Computed values

N12-SX run on SrS2O6 in R3, 2D sheet, layer count 3 (remark: doubtful: the cells may differ in a second way, such as a distortion that only some of them made, so their differences needn't come from the stated change) finished: calculated band gap Eg = 7.48 eV
PBEsol+U run on Ba3Fe2InO9 in P-3m1, Zn substituting for Fe, 1 in 4 finished: density of electronic states g(E) within roughly 0.4 eV on either side of the Fermi level = 0.588 states/eV per atom, spin polarization ratio near the Fermi energy = 0.40 %, total spin magnetic moment of the cell = 10.66 μ_B, maximum site-projected spin moment = 3.515 μ_B
B1WC run on La3MnGaS7 in P6_3 (remark: not the ground state) finished: maximum site-projected spin moment = 4.382 μ_B
HSE06 run on L10 TaIr finished: density of electronic states g(E) within roughly 0.4 eV on either side of the Fermi level = 0.613 states/eV per atom
MS1 run on Ca6YSe8 in Fm-3m, neutral Se-site vacancy (V_{Se}) (6-fold site), 30 atoms/cell finished: density of electronic states g(E) within roughly 0.4 eV on either side of the Fermi level = 0.004 states/eV per atom
PBEsol run on LaRhNP in P4/nmm finished: calculated band gap Eg = 0.00 eV
PBEsol run on AlB2-type TaB2 in P6/mmm finished: density of electronic states g(E) within roughly 0.4 eV on either side of the Fermi level = 0.309 states/eV per atom
PET-OMAD-S (machine-learned potential) run on Ti6PtGe2 in P-62m, neutral Pt on the Ti site (Pt_{Ti}) (6-fold site), 27-atom cell, chemical potentials of the pure elements finished: formation enthalpy = -0.39 eV
r2SCAN+SOC run on CaNi4Au8 in C2/m finished: density of electronic states g(E) within roughly 0.4 eV on either side of the Fermi level = 0.739 states/eV per atom
r2SCAN-L run on pyrite-type PtN2, Pt-site Cr (Cr_{Pt}), on 1 of 8 sublattice sites (remark: doubtful: the moment doesn't fit the electron count, so bands are partly filled on this k-mesh) finished: total spin magnetic moment of the cell = 2.722 μ_B, maximum site-projected spin moment = 2.778 μ_B
AM05 run on MgMn6Sn6 in P6/mmm, Sn-site Si (Si_{Sn}) (site 1 of 3), 16.7% Si doping (remark: doubtful) finished: total spin magnetic moment of the cell = 12.55 μ_B
HSE06 run on YAgW2O8 in C2/m finished: calculated largest energy gap near the Fermi level = 4.510 eV, calculated ε(lowest unoccupied) − ε(highest occupied) = 4.510 eV
HSE06 run on BaAgF6 in C2/m (remark: doubtful: it includes the strain energy of another functional's geometry) finished: E_form = -1.96 eV atom⁻¹
mBEEF run on A15 Nb3Pt in Pm-3n, Nb-site Ge (Ge_{Nb}), on 1 of 24 sublattice sites finished: density of electronic states g(E) within roughly 0.4 eV on either side of the Fermi level = 0.933 states/eV per atom
r2SCAN50 run on galena (PbS) in Fm-3m, Ni substituting for Pb, 1 in 16 finished: calculated largest energy gap near the Fermi level = 3.069 eV, calculated ε(lowest unoccupied) − ε(highest occupied) = 3.069 eV, total spin magnetic moment of the cell = 2 μ_B, maximum site-projected spin moment = 1.801 μ_B; vs expt.: undoped PbS (cubic, Fm-3m): band gap = 0.41 eV (298 K)
r2SCAN+D3(BJ) run on LiCa2ReO6 in C2/m, neutral Li-site vacancy (V_{Li}), 40 atoms/cell (remark: doubtful: the moment doesn't fit the electron count, so bands are partly filled on this k-mesh) finished: total spin magnetic moment of the cell = 0.837 μ_B, maximum site-projected spin moment = 0.063 μ_B
r2SCAN run on AuAsTe4 in C2/m, neutral Au self-interstitial (Au_{i}), 36-atom cell, chemical potentials of the pure elements finished: formation enthalpy = 1.29 eV
r2SCAN run on A15 Mo3Ir, Mo-site La (La_{Mo}), on 1 of 24 sublattice sites finished: density of electronic states g(E) within roughly 0.4 eV on either side of the Fermi level = 1.067 states/eV per atom
PBEsol run on VAl12 in Im-3, Hg substituting for Al, 1 in 24 finished: ΔE_sub = 0.48 eV
r2SCAN+D3(BJ) run on TaSn3S4Se4 in P2/m, S-site As (As_{S}) (next to 2 Sn and 1 Ta), on 1 of 8 sublattice sites finished: unit cell dimension a = 6.521 Å, lattice parameter b = 3.698 Å, cell parameter along the c axis = 12.15 Å, ⟨d⟩ from the doped site to its 3 NNs = 2.652 Å, relative change in mean atomic volume = 0.817 %
PBEsol run on AcOH in F-43m, O-site N (N_{O}), on 1 of 8 sublattice sites finished: total spin magnetic moment of the cell = 0.999 μ_B, maximum site-projected spin moment = 0.460 μ_B
HSE06 run on Ti2V2CN3 in R-3m, O substituting for N (next to 6 V), 1 in 12 finished: density of electronic states g(E) within roughly 0.4 eV on either side of the Fermi level = 0.271 states/eV per atom
PET-OMat-S (machine-learned potential) run on K3NiO2 in P42/mnm, (100) surface, 6.0 Å film finished: specific surface energy = 0.46 J/m^2
HSE06 run on BiNiF6 in R-3, Bi-site As (As_{Bi}), on 1 of 4 sublattice sites (remark: doubtful: it relaxed to a cell whose proportions differ from the given one's by over 8%) finished: density of electronic states g(E) within roughly 0.4 eV on either side of the Fermi level = 0.051 states/eV per atom, spin polarization ratio near the Fermi energy = 98.76 %, total spin magnetic moment of the cell = 6 μ_B, maximum site-projected spin moment = 1.709 μ_B